Calculated properties

ZrSiO4 (I41/amd) by an optimally tuned hybrid (PBE-based) → tuned fraction of short-range exact exchange 30.7 %, position variance ⟨r²⟩ − ⟨r⟩² of the tuning Wannier function 1.00 Å²
YInS$_{3}$ (#11) by an optimally tuned hybrid (PBE-based) → tuned fraction of short-range exact exchange 32.5 %, position variance ⟨r²⟩ − ⟨r⟩² of the tuning Wannier function 2.10 Å²
Ag$_{2}$S (silver sulfide) (#63) by an optimally tuned hybrid (PBE-based) → tuned fraction of short-range exact exchange 20.6 %, position variance ⟨r²⟩ − ⟨r⟩² of the tuning Wannier function 2.59 Å²
SnO(SO$_{4}$) (#15) by an optimally tuned hybrid (PBE-based) → tuned fraction of short-range exact exchange 27.1 %, position variance ⟨r²⟩ − ⟨r⟩² of the tuning Wannier function 1.02 Å²
ordered ZnSe$_{0.875}$S$_{0.125}$ (#216) by an optimally tuned hybrid (PBE-based) → tuned fraction of short-range exact exchange 35.5 %, position variance ⟨r²⟩ − ⟨r⟩² of the tuning Wannier function 2.90 Å²
pyroxene-type BiGaO$_{3}$ by an optimally tuned hybrid (PBE-based) → tuned fraction of short-range exact exchange 22.7 %, position variance ⟨r²⟩ − ⟨r⟩² of the tuning Wannier function 1.04 Å²
CsBC2F8 (P21/m) by an optimally tuned hybrid (PBE-based) → tuned fraction of short-range exact exchange 53.3 %, position variance ⟨r²⟩ − ⟨r⟩² of the tuning Wannier function 3.51 Å²
Mg$_{2}$ZnSeS$_{2}$ (#36) by an optimally tuned hybrid (PBE-based) → tuned fraction of short-range exact exchange 40.3 %, position variance ⟨r²⟩ − ⟨r⟩² of the tuning Wannier function 2.22 Å²
SrCuScS$_{3}$ (#63) by an optimally tuned hybrid (PBE-based) → tuned fraction of short-range exact exchange 30.0 %, position variance ⟨r²⟩ − ⟨r⟩² of the tuning Wannier function 2.26 Å²
SnTa$_{2}$O$_{6}$ (#62) by an optimally tuned hybrid (PBE-based) → tuned fraction of short-range exact exchange 44.6 %, position variance ⟨r²⟩ − ⟨r⟩² of the tuning Wannier function 2.05 Å²
CsAsSe3 (P21) by an optimally tuned hybrid (PBE-based) → tuned fraction of short-range exact exchange 34.5 %, position variance ⟨r²⟩ − ⟨r⟩² of the tuning Wannier function 2.74 Å²
chalcopyrite copper aluminum diselenide by an optimally tuned hybrid (PBE-based) → tuned fraction of short-range exact exchange 27.4 %, position variance ⟨r²⟩ − ⟨r⟩² of the tuning Wannier function 3.53 Å²